{"compound": "orthorhombic Al5 Co3 Ni2", "space_group": "Cmmm", "method": "PBE", "density of states at the Fermi level [states/eV per atom]": 0.572}
{"compound": "trigonal tellurium", "space_group": "P3_221", "system": "under uniaxial strain of +3.6% in the [0001] direction", "method": "r2SCAN", "energy relative to the unstrained cell [meV/atom]": 5.962, "uniaxial stress, positive in tension [GPa]": 1.544}
{"compound": "F1 Ge1 H6 P1", "system": "two-dimensional crystal", "method": "TPSS", "remark": "doubtful", "electron affinity [eV]": 2.8}
{"compound": "rhombohedral Mo1 N4 Ti2 Zr1", "space_group": "R3m", "method": "PET-MAD-S 1.6 (machine-learned potential)", "remark": "without LO-TO splitting", "highest zone-center phonon frequency [cm⁻¹]": 570}
{"compound": "tetragonal Au1 O6 Sc1 Ti2", "space_group": "I-42m", "method": "optB88-vdW", "mean electron effective mass [electron masses]": 0.53}
{"compound": "trigonal Ga2 N1 P1", "space_group": "P3m1", "system": "(0001) in-plane biaxial strain of -4.5%, no out-of-plane cell relaxation", "method": "r2SCAN", "density of states within about 0.2 eV of the Fermi level [states/eV per atom]": 0.078}
{"compound": "orthorhombic K8 O6 V1", "space_group": "Cmc2_1", "method": "r2SCAN", "largest spin moment on one atom [μB]": 0.930}
{"compound": "hexagonal Au2 In1 Mg1 Sn1", "space_group": "P-6m2", "method": "PBEsol", "volume [Å³ per atom]": 22}
{"compound": "wurtzite-derived magnesium germanium nitride", "system": "+3% equibiaxial strain in (100)", "method": "LDA", "longest distance from N to its first shell of neighbours [Å]": 2.135, "strain normal to the (100) plane [%]": -2.152}
{"compound": "L10 AuCu", "method": "PBEsol", "remark": "doubtful", "mean Fermi velocity [10⁵ m/s]": 9.470}
{"compound": "tetragonal O4 Sn3 Zn1", "space_group": "P4mm", "method": "PBE+D3(BJ)", "volume [Å³ per atom]": 17}
{"compound": "trigonal Ba1 Cd2 Sb2", "space_group": "P-3m1", "method": "PBEsol+D3", "density of states within about 0.2 eV of the Fermi level [states/eV per atom]": 0.047}
{"compound": "HfTlAlBi2", "space_group": "P-4m2", "method": "LDA", "density of states within about 0.2 eV of the Fermi level [states/eV per atom]": 0.697}
{"compound": "MoAl2", "space_group": "I4/mmm", "method": "PBEsol", "density [g/cm³]": 5.493, "mean distance to the nearest neighbour [Å]": 2.671, "lattice constant a [Å]": 3.218, "lattice constant c [Å]": 8.750, "mean distance from the Mo site to its 14 nearest neighbours [Å]": 2.871}
{"compound": "cubic titanium(IV) carbide", "system": "under uniaxial strain of -2% in the [001] direction", "method": "PBEsol", "lowest optical phonon at the zone centre (negative if imaginary) [cm⁻¹]": 531.1}
{"compound": "rhombohedral As1 In2 P1", "space_group": "R3m", "system": "+3% equibiaxial strain in (0001)", "method": "PET-OMat-S (machine-learned potential)", "energy relative to the unstrained cell [meV/atom]": 17.43, "mean in-plane stress, positive in tension [GPa]": 3.119}
{"compound": "orthorhombic O8 Si3 Sn1", "space_group": "Fmm2", "method": "LDA", "volume [Å³ per atom]": 19}
{"compound": "tetragonal yttrium orthoniobate", "space_group": "P-4m2", "method": "GW (G0W0@PBE)", "computed smallest direct gap [eV]": 3.113, "experimental value": "YNbO4 (C2/c): band gap = 4.1 eV"}
{"compound": "tetragonal iron trigallide", "space_group": "P4_2/mnm", "system": "+2.4% equibiaxial strain in (001)", "method": "LDA", "mean electron effective mass [electron masses]": 1.06}
{"compound": "monoclinic C1 Ge4 Si4 Zr1", "space_group": "Cm", "method": "PBEsol", "formation energy [eV per atom]": 0.2}
{"compound": "tetragonal tungsten(VI) sulfide", "space_group": "P4/mbm", "method": "RPBE", "remark": "doubtful: it includes the strain energy of another functional's geometry", "energy relative to the P6/mmm structure [meV/atom]": -228.8}
{"compound": "rhombohedral Al1 In1 O3", "space_group": "R3", "system": "+0.75% equibiaxial strain in (0001)", "method": "PBEsol", "mean electron effective mass [electron masses]": 0.27}
{"compound": "tetragonal Hf1 O7 Sr3 Ti1", "space_group": "I4mm", "system": "+1.5% axial strain along [001] at fixed cross-section", "method": "MACE-MPA-0 (machine-learned potential)", "energy relative to the unstrained cell [meV/atom]": 2.325, "uniaxial stress, positive in tension [GPa]": 3.416}
{"compound": "rhombohedral Ge3 Sn2", "space_group": "R-3m", "system": "-0.8% equibiaxial strain in (0001)", "method": "PET-OMat-S (machine-learned potential)", "volume [Å³ per atom]": 28}